Computed values

crystal, system, method, remark, binding energy Eb of the oxygen 1s level with respect to the vacuum level of the surface without adsorbates (calibrated to one measured line) [eV], O 1s binding energy shift relative to the substrate peak [eV], O 1s initial-state shift vs. the substrate line [eV], final-state relaxation term in BE(O 1s) − BE(substrate O 1s) [eV]
"SiO2(101) (α-cristobalite, single SiOH: 4.9 nm⁻²)", "surface O atom (bonded to Si, and to Si of the adsorbate; 0.1 Å above the adsorbate-free surface's top heavy atom) beside the adsorbed product of the step O-SiH(NMe2)2* + NH3 → O-SiH(NH2)(NMe2)* + HNMe2 (earlier: SiH(NMe2)3 binds at O-H and loses NMe2 as HNMe2), at a coverage of 0.61/nm²", r²SCAN ΔSCF on r²SCAN+rVV10 geometries, "its lab check passed, but had no case like this; the product may have lower forms", 537.96, -0.01, -0.06, 0.05